SevenNet-l3i5 (machine-learned potential) predicts that an Y$_{5}$Ru$_{4}$Ni(110) slab (P4/mmm, tetragonal) (9.5 Å film) has a surface energy of 1.07 J/m².
r2SCAN meta-GGA predicts that B substituting for N (next to 2 Hf, 2 Nb and 2 Ti) in HfTi2NbN4 (Cmmm) (1 in 16) has a length of lattice vector a of 6.217 Å, a lattice parameter b of 8.728 Å, a c-axis lattice parameter of 3.105 Å, a mean dopant-site bond length (CN = 6) of 2.174 Å and a ΔV$_{atom}$/V$_{atom}$ of 1.094 %.
DFT-LDA predicts that a Cr$_{3}$Pd$_{2}$(110) slab (I4/mmm, tetragonal) (7.8 Å film) has a N(E) within ~0.2 eV of E$_{F}$ of 0.962 states/eV per atom.
HSE06 hybrid DFT gives a neutral Al vacancy (8-fold site) in Rh$_{3}$CoAl$_{4}$ (P4/mmm, tetragonal) (32-atom cell, from the pure elements) (remark: doubtful: it includes the strain energy of another functional's geometry) a ΔE$_{f}$ of 3.19 eV.
r2SCAN meta-GGA gives the (100) surface of MgPt5Pd2 (I4/mmm) (9.7 Å film) a mean distance to the closest neighbouring atom of 2.718 Å, a distance between the top and bottom atomic planes of the slab of 8.088 Å and a min. internuclear distance of 2.677 Å.
DFT (PBEsol) gives Ag$_{5}$Cu$_{2}$ (C2/m, monoclinic) a lowest optical-branch frequency at the BZ center (negative for an imaginary mode) of 77.35 cm-1.
OFR2 predicts that a Mn atom occupying a Mg lattice site (5-fold site) in Mg$_{3}$BN$_{3}$ (P4/mmm, tetragonal) (1 in 24) has a calculated width of the largest electronic gap close to E$_{F}$ of 0.374 eV and a calculated gap between the highest occupied and lowest unoccupied levels of 0.374 eV.
HISS+SOC predicts that a La$_{2}$AlSi(010) slab (Amm2, orthorhombic) (9.0 Å film) (remark: doubtful: it includes the strain energy of another functional's geometry) has a surface energy of 1.19 J/m².
HSE06 hybrid DFT gives the (100) surface of B5P2AsSb2 (C2) (11.5 Å film) an E$_{vac}$ − E$_{CBM}$ of 4.26 eV.
PET-OMat-S (machine-learned potential) predicts that the (100) surface of ScBiS3 (P21/m) (6.1 Å film) has a surface energy of 0.28 J/m².
rev-vdW-DF2 predicts that neutral In on the Au site (next to 6 Au, 1 In, 3 Mg and 4 Sc) in MgSc$_{2}$Au$_{4}$In (R$\bar{3}$m, rhombohedral) (32-atom cell, from the pure elements) (remark: doubtful: it includes the strain energy of another functional's geometry) has a ΔE$_{f}$ of 0.90 eV.
DFT-LDA gives the (10-10) surface of Ba3MnSb2O6 (P-3m1) (15.0 Å film) a net magnetization of 0.34 μB per atom.
v2-sregTM predicts that CsHgBrI$_{2}$ (P2$_{1}$/m, monoclinic) has a calculated energy band gap of 2.37 eV.
r2SCAN meta-GGA predicts that a FrCuAs(010) slab (C2/m, monoclinic) (8.3 Å film) has a surface energy of 0.65 J/m².
DFT (PBEsol) gives the (100) surface of BaMgAg (P4/nmm) (11.7 Å film) a vacuum work function of 2.86 eV.
optB88-vdW predicts that Y$_{2}$Ge$_{3}$ (Immm, orthorhombic) has a N(E) within ~0.2 eV of E$_{F}$ of 0.368 states/eV per atom.